Task: estimate the GW (G0W0@r2SCAN) result for CaSeO4 in Cmce.
Answer: computed band gap 7.3 eV

Task: estimate the HSE06 result for ZrNiF6 in R-3.
Answer: computed band gap 6.5 eV

Q: What does r2SCAN+rVV10 give for Bi2PdBa in Cmmm?
A: The computed band gap is 0.0 eV.

Q: What does HSE06 give for ThTl2Br4Cl2 in C2/m?
A: The computed band gap is 4.4 eV.